monoclinic HfO2 (P21/c), Si on Hf's site next to interstitial Cu, charge 0, spin 1/2, about C1 symmetry, nucleus: O with 3 Hf at 2.04 to 2.21 Å and 1 Cu at 2.22 Å, 2.22 Å from the atom with the most spin
functional: r2SCAN on HSE06 geometries
quadrupolar coupling constant χ of oxygen-17: -0.59 MHz
Voronoi spin population of the atom: 0.031 electrons